Computed values

At the PBEsol on r2SCAN+rVV10 geometries level, (111)-oriented polar orthorhombic Hf₀.₅Zr₀.₅O₂ (space group Pca2_1) between short-circuited (0001)-oriented ruthenium electrodes (6 cation layers thick, ordered cation sublattice, hcp Ru matched to the film's in-plane cell, single-domain model with abrupt interfaces, polarization taken relative to cubic fluorite, Mo-substituted first electrode plane at the top interface, polarization pointing toward that interface) (remark: not checked against measurements) shows an out-of-plane electric field in the film (negative when opposite to the polarization) of -2.8 MV/cm.

At the LDA on r2SCAN+rVV10 geometries level, a shorted capacitor of polar (Pca21) Hf0.5Zr0.5O2 (001) between Mo(110) electrodes (8 cation planes thick, ordered alloy, bcc Mo strained to fit the film, abrupt single-domain model, polarization counted from cubic fluorite, with 1/2 F added for each outermost cation at its top interface, polarized away from the top interface) (remark: not checked against measurements) shows an out-of-plane electric field in the film (negative when opposite to the polarization) of 1.3 MV/cm.

At the r2SCAN+rVV10 level, a shorted capacitor of polar (Pca21) Hf0.5Zr0.5O2 (001) between W(110) electrodes (8 cation planes thick, ordered alloy, bcc W strained to fit the film, single domain, polarization counted from cubic fluorite, with Ga in place of all the outermost cations and 1/2 O removed for each outermost cation at its top interface, polarized toward the top interface) (remark: not checked against measurements; an interface reacted) shows an out-of-plane electric field in the film (negative when opposite to the polarization) of 1.9 MV/cm.